Relaxed structures from a DFT study of randomly placed Zn atoms on Mo sites in Mo (Im-3m); 6.0 per 100 lattice sites

They can include metastable forms, forms that only their symmetry keeps from distorting, and reference structures, such as a clean host or a free molecule. Many lattices were held, and may come from another functional. Learned potentials proposed many of the starting structures, and made any amorphous part.

A periodic cell (188 Mo and 12 Zn atoms), relaxed in PBEsol with the lattice free:
200
Lattice="-3.1098 -6.2302 -12.4608 3.1211 -12.4601 6.2276 -14.0189 -1.5491 4.6749" pbc="T T T"
Mo -4.672 -7.839 -10.903
Mo -3.114 -6.233 -9.357
Mo -6.238 -9.336 -9.338
Mo -3.092 -9.341 -9.321
Mo -6.212 -6.245 -9.326
Mo -1.543 -14.004 -7.754
Mo -7.796 -10.941 -7.783
Mo -4.662 -10.89 -7.833
Mo -1.548 -10.903 -7.784
Mo -14.016 -7.832 -7.786
Mo -10.898 -7.784 -7.796
Mo -7.783 -7.803 -7.782
Mo -4.665 -7.765 -7.783
Mo -1.552 -7.785 -7.787
Mo -4.665 -4.619 -7.785
Mo -3.091 -15.564 -6.295
Mo 0.009 -18.68 -6.23
Mo -6.229 -15.574 -6.228
Mo -12.462 -12.497 -6.231
Mo -3.106 -12.458 -6.23
Mo -9.366 -12.436 -6.219
Mo -6.21 -12.438 -6.212
Mo -15.583 -9.315 -6.217
Mo -12.443 -9.342 -6.212
Mo -9.341 -9.341 -6.216
Mo -6.231 -9.338 -6.238
Mo -3.109 -9.347 -6.215
Mo -12.475 -6.24 -6.245
Mo -9.321 -6.241 -6.226
Mo -6.219 -6.225 -6.222
Mo -3.106 -6.221 -6.242
Mo -1.591 -17.153 -4.678
Mo -7.735 -17.141 -4.655
Zn -4.654 -17.134 -4.684
Mo -4.664 -14.071 -4.664
Mo -14.005 -14.013 -4.681
Mo -10.899 -14.008 -4.671
Mo -7.784 -14.012 -4.721
Mo -14.003 -10.901 -4.723
Mo -10.889 -10.881 -4.675
Mo -7.782 -10.892 -4.669
Mo -4.663 -10.916 -4.686
Mo -1.557 -10.903 -4.681
Mo -14.018 -7.776 -4.662
Mo -7.784 -7.782 -4.68
Mo -4.672 -7.789 -4.671
Mo -1.542 -7.793 -4.677
Mo -10.897 -7.741 -4.681
Mo -7.825 -4.667 -4.689
Mo -4.676 -4.676 -4.676
Mo -1.545 -14.023 -4.623
Mo -1.531 -4.671 -4.633
Mo -9.341 -18.682 -3.121
Mo -6.245 -18.707 -3.097
Mo -12.452 -15.561 -3.117
Mo -9.338 -15.579 -3.113
Mo -6.238 -15.561 -3.102
Mo -3.098 -15.572 -3.12
Mo 0.032 -15.592 -3.131
Mo -12.457 -12.451 -3.119
Mo -9.338 -12.471 -3.116
Mo -6.219 -12.462 -3.115
Mo -3.109 -12.439 -3.13
Mo 0.036 -12.431 -3.116
Mo -9.344 -9.353 -3.07
Mo -12.463 -9.33 -3.107
Mo -6.221 -9.336 -3.122
Mo -3.103 -9.331 -3.104
Mo 0.011 -9.329 -3.097
Mo -15.572 -6.227 -3.104
Mo -12.481 -6.238 -3.099
Mo -6.224 -6.219 -3.118
Mo -3.13 -6.235 -3.137
Mo -6.221 -3.109 -3.107
Mo -3.129 -3.075 -3.13
Mo -9.328 -6.238 -3.034
Mo -14.01 -17.127 -1.553
Mo -10.901 -17.148 -1.558
Mo -4.665 -17.137 -1.611
Mo -14.01 -14.012 -1.556
Mo -10.894 -14.027 -1.561
Mo -7.761 -14.017 -1.576
Mo -4.611 -14.014 -1.553
Mo -14.016 -10.892 -1.57
Mo -10.908 -10.932 -1.583
Mo -7.758 -10.924 -1.572
Mo -4.666 -10.896 -1.553
Mo -1.572 -10.877 -1.578
Mo -14.013 -7.773 -1.551
Mo -10.923 -7.784 -1.584
Mo -7.744 -7.779 -1.58
Mo -1.542 -7.746 -1.558
Mo -14.014 -4.666 -1.556
Mo -4.623 -4.669 -1.56
Zn -1.549 -4.664 -1.562
Mo -10.92 -4.646 -1.606
Mo -7.754 -4.647 -1.569
Mo -1.563 -1.604 -1.563
Mo -7.784 -17.13 -1.511
Zn -1.522 -13.992 -1.538
Mo -4.656 -7.786 -1.535
Mo -12.476 -18.68 -0.017
Mo -12.451 -15.572 -0.003
Mo -6.207 -15.558 -0.016
Mo -3.107 -15.582 0.017
Mo 0.035 -15.563 0.018
Mo -9.35 -15.545 -0.016
Mo -12.456 -12.455 0.002
Mo -6.215 -12.464 -0.005
Zn 0.001 -12.454 -0.007
Mo -9.342 -12.411 0.015
Mo -3.103 -12.426 0.016
Zn -9.332 -9.355 -0.004
Mo -0.006 -9.402 0.048
Mo -12.406 -9.336 0.013
Mo -6.259 -9.345 0
Mo -3.122 -9.333 0
Mo -3.16 -6.252 -0.004
Mo 0.034 -6.285 -0.01
Mo -12.41 -6.2 -0.003
Zn -9.347 -6.198 0
Mo -6.272 -6.217 -0.002
Mo -9.347 -3.154 0.003
Mo -6.234 -3.105 -0.001
Mo -3.141 -3.09 -0.001
Mo 0.071 -3.081 -0.004
Mo -7.777 -14.058 1.547
Mo -1.569 -14.028 1.548
Mo -14.005 -7.79 1.532
Mo -1.563 -7.723 1.542
Mo -13.995 -4.656 1.53
Mo -10.848 -17.12 1.557
Zn -7.772 -17.134 1.569
Mo -10.891 -14.011 1.553
Mo -4.668 -14.001 1.564
Mo 1.571 -14.03 1.565
Mo -10.903 -10.921 1.565
Mo -7.764 -10.938 1.573
Mo -4.671 -10.892 1.554
Mo -1.581 -10.896 1.557
Mo -10.919 -7.787 1.584
Mo -7.751 -7.785 1.58
Mo -4.66 -7.785 1.598
Mo -7.753 -4.65 1.566
Mo -4.619 -4.657 1.556
Zn -1.535 -4.679 1.558
Mo -10.915 -4.649 1.605
Mo -7.795 -1.562 1.554
Mo -4.68 -1.514 1.555
Mo -9.341 -6.229 3.044
Mo -12.467 -15.584 3.09
Mo -9.361 -15.555 3.124
Mo -6.2 -15.549 3.123
Mo -6.222 -12.456 3.111
Mo -3.116 -12.461 3.118
Mo -12.444 -12.432 3.101
Mo 0.002 -12.405 3.07
Mo -6.242 -9.353 3.101
Mo -3.06 -9.356 3.096
Mo -12.456 -9.331 3.124
Mo -9.352 -9.34 3.063
Zn -0.009 -9.338 3.122
Mo 0.018 -6.3 3.13
Mo -12.525 -6.247 3.103
Mo -6.245 -6.218 3.105
Mo -3.119 -6.222 3.118
Mo -12.479 -3.092 3.1
Mo -9.329 -3.092 3.108
Mo -6.229 -3.117 3.117
Mo -9.335 -12.455 3.162
Mo -10.958 -14.024 4.659
Mo -7.771 -14.015 4.655
Mo -4.659 -13.998 4.674
Mo -1.552 -14.018 4.663
Mo -10.911 -10.86 4.656
Mo -7.776 -10.88 4.661
Mo -4.671 -10.861 4.666
Mo -1.561 -10.923 4.735
Mo 1.572 -10.936 4.689
Mo -7.742 -7.787 4.68
Zn -4.67 -7.789 4.667
Mo -1.625 -7.774 4.698
Mo -10.879 -7.734 4.672
Zn -10.915 -4.689 4.664
Mo -7.838 -4.669 4.674
Mo -9.342 -15.514 6.222
Mo -6.274 -12.471 6.222
Mo -3.137 -12.471 6.221
Mo 0.027 -12.477 6.197
Mo -12.385 -12.43 6.236
Zn -9.363 -12.449 6.231
Mo -9.35 -9.387 6.208
Mo -6.246 -9.353 6.241
Mo -12.447 -9.316 6.216
Mo -12.526 -6.235 6.251
Mo -10.917 -14.029 7.801
Mo -7.772 -14.015 7.797
Mo -10.956 -10.883 7.81
Mo -7.769 -10.877 7.803
Mo -9.345 -12.454 9.307

A periodic cell (188 Mo and 12 Zn atoms), relaxed in PBEsol with the lattice free:
200
Lattice="0.0089 -6.2299 -12.467 -12.4631 -6.2224 3.1219 -6.2352 12.4594 -6.2289" pbc="T T T"
Mo -7.83 4.66 -17.133
Mo -15.523 -0.006 -15.568
Zn -12.458 0.015 -15.578
Mo -12.472 3.051 -15.577
Mo -9.333 3.094 -15.588
Mo -6.218 3.109 -15.583
Mo -6.229 6.23 -15.6
Mo -10.905 4.674 -14.069
Mo -17.162 -1.554 -14.018
Mo -14.033 -1.582 -13.996
Mo -10.879 -1.58 -14.004
Mo -4.659 -1.617 -14.036
Mo -7.779 -1.546 -14.021
Mo -4.671 1.53 -14.026
Mo -17.133 1.56 -14.046
Mo -14.042 1.57 -13.997
Mo -10.887 1.572 -13.996
Mo -7.785 1.555 -14.03
Mo -7.787 4.676 -14.019
Mo -4.668 4.664 -14.015
Mo -12.448 -6.221 -12.456
Mo -3.092 -6.238 -12.452
Mo -15.57 -3.118 -12.466
Mo -12.448 -3.116 -12.459
Mo -9.344 -3.115 -12.464
Mo -3.105 -3.111 -12.454
Mo -15.583 -0.005 -12.46
Mo -12.464 0.005 -12.501
Mo -9.34 -0.003 -12.463
Mo -6.221 -0.012 -12.456
Mo -3.106 -0.007 -12.464
Mo -15.58 3.117 -12.465
Mo -12.465 3.124 -12.466
Mo -9.348 3.12 -12.458
Mo -6.237 3.111 -12.465
Mo -9.344 6.232 -12.463
Mo -6.245 6.21 -12.491
Mo -6.246 -3.129 -12.439
Mo -10.884 -7.838 -10.954
Mo -14.011 -7.778 -10.906
Mo -7.771 -7.804 -10.886
Zn -4.701 -7.793 -10.938
Mo -14.014 -4.668 -10.906
Mo -10.893 -4.692 -10.902
Mo -7.776 -4.671 -10.893
Mo -4.63 -4.682 -10.918
Mo -1.538 -4.685 -10.909
Mo -14.021 -1.552 -10.895
Mo -10.903 -1.562 -10.899
Mo -7.785 -1.562 -10.907
Mo -4.667 -1.555 -10.899
Mo -1.553 -1.565 -10.907
Mo -17.148 1.562 -10.874
Mo -14.02 1.566 -10.9
Mo -10.902 1.562 -10.891
Mo -7.786 1.555 -10.914
Mo -4.672 1.575 -10.899
Mo -14.019 4.689 -10.909
Mo -10.904 4.676 -10.924
Mo -7.795 4.673 -10.897
Mo -4.678 4.728 -10.859
Mo -7.726 7.783 -10.93
Mo -9.344 -6.235 -9.361
Mo -6.252 -6.231 -9.361
Mo -15.566 -0.005 -9.36
Mo -12.463 0.007 -9.353
Mo -15.564 3.144 -9.366
Mo -6.247 3.097 -9.359
Mo -12.463 -9.347 -9.348
Mo -9.331 -9.323 -9.341
Mo -12.455 -6.24 -9.347
Mo -3.104 -6.22 -9.34
Mo -15.581 -3.111 -9.348
Mo -12.458 -3.114 -9.342
Mo -9.343 -3.113 -9.348
Mo -6.216 -3.108 -9.33
Mo -3.104 -3.119 -9.336
Mo -9.347 0.015 -9.325
Mo -6.229 -0.001 -9.336
Mo -3.122 -0.007 -9.349
Mo -12.456 3.125 -9.348
Mo -9.344 3.143 -9.341
Mo -12.478 6.24 -9.295
Mo -6.277 6.241 -9.346
Mo -9.361 6.287 -9.347
Mo -6.293 9.423 -9.323
Mo -10.906 -7.78 -7.805
Mo -7.786 -7.782 -7.79
Mo -14.017 -4.677 -7.786
Mo -10.898 -4.659 -7.784
Mo -7.782 -4.675 -7.784
Mo -4.669 -4.674 -7.799
Mo -1.558 -4.667 -7.797
Mo -7.778 -1.559 -7.785
Mo -14.015 -1.549 -7.779
Mo -10.907 -1.541 -7.778
Mo -4.663 -1.546 -7.781
Mo -1.55 -1.549 -7.799
Zn -17.156 1.58 -7.771
Mo -14.066 1.573 -7.78
Mo -10.928 1.565 -7.779
Mo -7.8 1.565 -7.79
Mo -4.666 1.599 -7.762
Mo -17.121 4.644 -7.78
Mo -14.035 4.672 -7.81
Mo -10.871 4.666 -7.807
Mo -7.745 4.681 -7.776
Zn -4.679 4.683 -7.788
Mo -10.901 7.803 -7.799
Mo -7.767 7.774 -7.774
Mo -15.535 6.223 -6.257
Mo -9.348 9.337 -6.287
Mo -6.234 12.432 -6.251
Mo -12.459 -9.337 -6.237
Mo -12.455 -6.215 -6.202
Mo -9.336 -6.231 -6.233
Mo -6.215 -6.22 -6.229
Mo -15.556 -3.126 -6.238
Mo -12.458 -3.096 -6.228
Mo -9.351 -3.111 -6.232
Mo -6.229 -3.106 -6.226
Mo -3.125 -3.108 -6.193
Mo -15.537 0.016 -6.224
Mo -12.453 0.026 -6.235
Mo -9.336 0.011 -6.178
Mo -6.221 0.002 -6.215
Mo -3.108 0.008 -6.226
Mo -15.578 3.143 -6.206
Mo -9.356 3.121 -6.218
Mo -6.248 3.099 -6.209
Mo -3.097 3.108 -6.206
Mo -12.475 3.172 -6.235
Mo -9.406 6.236 -6.233
Mo -6.272 6.246 -6.204
Zn -12.459 6.25 -6.225
Mo -6.239 9.341 -6.23
Mo -10.9 -7.774 -4.668
Mo -14.012 -4.662 -4.66
Mo -10.899 -4.667 -4.663
Mo -7.782 -4.665 -4.668
Mo -4.674 -4.68 -4.695
Mo -10.946 -1.562 -4.664
Mo -7.771 -1.561 -4.675
Mo -14.074 -1.541 -4.659
Mo -4.682 -1.533 -4.678
Mo -1.547 -1.54 -4.716
Mo -17.128 1.536 -4.713
Mo -14.016 1.572 -4.67
Mo -10.918 1.575 -4.673
Mo -7.773 1.574 -4.681
Mo -1.569 1.572 -4.671
Mo -14.04 4.651 -4.676
Mo -10.879 4.661 -4.672
Mo -7.792 4.68 -4.667
Mo -4.65 4.667 -4.713
Mo -14.105 7.808 -4.669
Mo -7.796 7.783 -4.67
Mo -4.682 7.789 -4.687
Mo -10.886 7.865 -4.663
Mo -4.671 1.556 -4.61
Mo -17.122 4.675 -4.645
Mo -12.465 -9.314 -3.133
Mo -12.462 -6.213 -3.056
Mo -9.354 -6.204 -3.122
Mo -12.454 -3.116 -3.127
Mo -9.306 -3.091 -3.133
Mo -6.164 -3.111 -3.12
Zn -3.089 -3.104 -3.118
Mo -3.083 -0.066 -3.113
Mo -15.565 0.03 -3.09
Mo -12.451 0.043 -3.137
Zn -9.353 -0.015 -3.087
Mo -6.291 -0.015 -3.105
Mo -15.59 3.12 -3.112
Mo -9.353 3.069 -3.114
Mo -6.242 3.126 -3.113
Mo -3.118 3.107 -3.117
Mo -12.472 3.176 -3.112
Mo -9.397 6.206 -3.114
Mo -6.252 6.227 -3.111
Mo -3.117 6.219 -3.112
Mo -7.795 -4.662 -1.577
Mo -13.964 -1.552 -1.551
Zn -10.878 -1.532 -1.562
Mo -14.027 1.55 -1.556
Mo -7.764 1.604 -1.56
Mo -10.881 -4.602 -1.544
Mo -7.793 -1.595 -1.535
Mo -4.667 -1.532 -1.537
Mo -1.538 -1.526 -1.516
Zn -4.693 1.513 -1.546
Mo -10.925 1.551 -1.532
Mo -1.598 1.582 -1.536
Zn -12.429 -6.193 0.02
Mo -6.252 -3.158 -0.022
Mo -12.501 -3.136 -0.014
Mo -9.318 -3.109 0.006
Mo -9.268 0.018 -0.002
Zn -6.209 -0.002 0.001
Zn -10.901 -4.696 1.536

A periodic cell (188 Mo and 12 Zn atoms), relaxed in PBEsol with the lattice free:
200
Lattice="0.0069 12.455 6.2226 -0.001 6.2362 -12.4625 -15.5808 -0.0064 -0.0045" pbc="T T T"
Mo -0.01 6.236 -12.459
Mo -14.018 7.784 -10.916
Mo -10.904 7.784 -10.905
Mo -7.791 7.788 -10.913
Mo -4.679 7.839 -10.906
Mo -1.573 7.764 -10.92
Mo -9.369 9.335 -9.351
Mo -15.553 12.442 -9.352
Mo -12.463 6.231 -9.346
Mo -9.349 6.216 -9.346
Mo -6.23 6.227 -9.303
Mo -3.111 6.221 -9.35
Mo -15.579 6.274 -9.347
Mo -12.506 9.34 -9.348
Mo -6.247 9.327 -9.331
Mo -3.088 9.302 -9.342
Zn -0.044 9.38 -9.329
Mo -9.342 12.447 -9.341
Mo -6.247 12.479 -9.327
Mo -14.037 4.692 -7.806
Mo -10.892 4.698 -7.804
Mo -7.797 4.662 -7.802
Mo -4.653 4.652 -7.799
Mo -1.552 4.692 -7.783
Mo -14.021 7.777 -7.787
Mo -10.911 7.797 -7.795
Mo -7.806 7.795 -7.795
Mo -4.662 7.801 -7.798
Mo -1.578 7.804 -7.766
Mo -13.983 10.894 -7.796
Mo -10.906 10.898 -7.792
Mo -7.771 10.903 -7.797
Mo -4.628 10.907 -7.841
Zn -1.531 10.917 -7.78
Mo -14.039 14.001 -7.836
Mo -10.895 13.988 -7.814
Mo -7.791 14.014 -7.8
Mo -4.685 14.015 -7.808
Mo -1.583 14.007 -7.788
Mo -15.536 9.356 -6.25
Mo -12.512 12.51 -6.257
Mo -15.499 15.567 -6.262
Mo -3.11 15.588 -6.259
Mo -15.529 3.108 -6.231
Zn -12.465 3.119 -6.232
Mo -9.401 3.112 -6.226
Mo -3.097 3.12 -6.238
Mo -6.241 3.159 -6.235
Mo -12.452 6.192 -6.219
Mo -9.312 6.231 -6.227
Zn -6.21 6.227 -6.213
Mo -3.16 6.233 -6.244
Mo -0.016 6.238 -6.225
Mo -12.449 9.349 -6.239
Mo -9.344 9.349 -6.245
Mo -6.22 9.299 -6.239
Mo -3.107 9.342 -6.228
Mo -6.229 12.44 -6.239
Mo -9.369 12.46 -6.199
Mo -3.15 12.465 -6.236
Zn -0.016 12.456 -6.242
Zn -12.473 15.56 -6.238
Mo -9.4 15.577 -6.242
Mo -6.243 15.565 -6.245
Mo -12.465 18.66 -6.241
Mo -6.227 18.67 -6.228
Mo -3.114 18.683 -6.239
Mo -14.041 4.696 -4.667
Mo -10.891 4.692 -4.656
Mo -7.808 4.655 -4.668
Mo -1.551 4.68 -4.675
Mo -14.017 7.789 -4.685
Mo -10.913 7.785 -4.682
Mo -7.811 7.795 -4.662
Mo -1.544 7.787 -4.672
Mo -14.019 10.89 -4.669
Mo -10.921 10.879 -4.699
Mo -7.768 10.892 -4.706
Mo -4.68 10.913 -4.707
Mo -1.594 10.907 -4.7
Mo -10.906 14.008 -4.679
Mo -7.743 14.029 -4.702
Mo -4.62 14.025 -4.68
Zn -1.513 13.998 -4.717
Mo -14.038 17.15 -4.674
Mo -10.892 17.141 -4.673
Mo -7.784 17.13 -4.678
Mo -4.672 17.148 -4.686
Mo -1.558 17.088 -4.672
Mo -4.65 4.655 -4.604
Mo -4.658 7.807 -4.611
Mo -14.051 14.016 -4.633
Mo -12.459 3.11 -3.16
Mo -6.273 6.226 -3.198
Mo -3.074 6.229 -3.154
Mo -9.349 3.118 -3.111
Mo -6.251 3.094 -3.137
Mo -3.096 3.091 -3.134
Mo -0.002 3.121 -3.092
Mo -15.577 6.228 -3.115
Mo -12.463 6.227 -3.067
Mo -9.351 6.242 -3.111
Mo -12.464 9.343 -3.126
Mo 0.001 9.344 -3.13
Mo -9.354 9.38 -3.126
Mo -6.241 9.368 -3.14
Mo -3.099 9.366 -3.137
Mo -15.539 12.435 -3.14
Mo -12.406 12.459 -3.134
Zn -9.333 12.451 -3.127
Mo -6.265 12.469 -3.129
Mo -3.125 12.451 -3.122
Mo -9.346 15.521 -3.125
Mo -15.565 15.594 -3.119
Mo -12.456 15.578 -3.132
Mo -6.23 15.575 -3.126
Mo -3.12 15.581 -3.118
Mo -14.028 1.551 -1.554
Mo -10.915 1.552 -1.551
Mo -7.8 1.555 -1.561
Mo -4.675 1.596 -1.562
Mo -1.552 1.554 -1.556
Mo -14.058 4.651 -1.573
Mo -10.873 4.653 -1.573
Mo -7.737 4.672 -1.558
Zn -4.679 4.672 -1.577
Mo -1.608 4.672 -1.553
Mo -14.049 7.807 -1.589
Mo -10.865 7.79 -1.579
Mo -7.727 7.782 -1.553
Zn -4.682 7.785 -1.568
Mo -1.604 7.788 -1.559
Mo -14.021 10.907 -1.57
Mo -7.766 10.883 -1.552
Mo -4.667 10.859 -1.577
Mo -1.547 10.904 -1.568
Mo -14.031 13.998 -1.574
Mo -10.899 14.014 -1.567
Mo -7.76 14.031 -1.554
Mo -4.663 14 -1.571
Mo -1.552 14.025 -1.617
Mo -10.928 10.885 -1.549
Mo -9.344 12.448 -0.058
Mo -9.354 0.004 0.002
Mo -15.577 3.106 0.044
Mo -12.462 3.14 -0.014
Mo -9.349 3.112 -0.003
Mo -6.262 3.073 0.004
Mo -3.079 3.083 -0.001
Mo -15.532 6.216 0
Zn -12.465 6.221 -0.012
Mo -9.397 6.219 -0.004
Mo -6.288 6.234 0
Mo -3.062 6.242 0.002
Mo -12.46 9.311 0.005
Mo -9.341 9.332 -0.013
Mo 0.005 9.339 -0.014
Mo -6.247 9.364 0.008
Mo -3.087 9.368 0.005
Mo 0.006 12.447 -0.022
Mo -12.464 12.482 -0.017
Mo -6.22 12.479 -0.01
Mo -3.107 12.468 -0.008
Mo -4.674 7.734 1.505
Mo -7.786 7.776 1.545
Mo -14.02 10.889 1.541
Mo -10.901 10.902 1.541
Mo -4.672 10.887 1.539
Mo -7.773 14.005 1.541
Mo -4.665 14.006 1.537
Mo -1.558 14.015 1.526
Mo -14.051 4.672 1.562
Mo -10.879 4.655 1.57
Mo -7.733 4.668 1.557
Zn -4.666 4.671 1.573
Mo -1.643 4.691 1.558
Mo -14.041 7.787 1.56
Mo -10.89 7.803 1.56
Mo -1.554 7.778 1.554
Mo -7.791 10.894 1.55
Mo -1.55 10.896 1.553
Mo -14.036 13.996 1.57
Mo -10.884 13.998 1.574
Mo -12.45 6.221 3.063
Mo -3.091 6.26 3.125
Mo -12.456 9.336 3.147
Mo -9.34 9.339 3.102
Mo -6.223 9.338 3.11
Mo -3.112 9.336 3.102
Mo -0.004 9.335 3.098
Mo -3.109 12.446 3.112
Mo -12.459 12.45 3.1
Mo -9.344 12.457 3.094
Mo -6.23 12.452 3.102
Mo 0.005 12.456 3.108
Mo -14.03 10.905 4.639
Mo -10.885 10.903 4.64
Mo -7.772 10.893 4.67
Mo -4.665 10.906 4.658
Mo -1.555 10.891 4.673
